DFT results

DD-RSH-CAM predicts that Sc<sub>3</sub>Ga<sub>5</sub>N<sub>8</sub> [P3m1] has a computed E<sub>g</sub> (direct) of 3.741 eV.

GW (G0W0@r2SCAN) gives Ga<sub>2</sub>Sc<sub>2</sub>YN<sub>5</sub> [R-3m] a computed E<sub>g</sub> (direct) of 2.578 eV.

HSE06 hybrid DFT gives CdTlFI<sub>2</sub> [P2<sub>1</sub>/m] a computed E<sub>g</sub> (direct) of 3.279 eV.

r2SCAN meta-GGA predicts that Bi<sub>2</sub>RbCsF<sub>8</sub> [C2] has a computed E<sub>g</sub> (direct) of 5.209 eV.

B3LYP predicts that ZnMgSeS [P1] (under biaxial strain of -1.2% in the (001) plane) has a computed E<sub>g</sub> (direct) of 3.268 eV.

SCAN0 predicts that Al<sub>3</sub>InSb<sub>3</sub>As [R3m] has a computed E<sub>g</sub> (direct) of 1.198 eV.

MS0 gives GaLuO<sub>3</sub> [R-3c] a computed E<sub>g</sub> (direct) of 4.329 eV.

evGW0@r2SCAN gives AlGaN<sub>2</sub> [R3m] (under 4 GPa pressure) a computed E<sub>g</sub> (direct) of 4.676 eV.